First-principles data

1. C at the asymmetric 86° grain boundary (8 -9 1 5)/(4 -3 -1 -15) in hcp Ru, lowest arrangement found, 7.72 solute atoms per nm²: DFT-r2SCAN (remark: not checked against measurements; the solute changed the boundary's structure; a lower structure may exist) segregation energy from its most stable site in bulk Ru (negative if bound) (mean per solute atom) -1.38 eV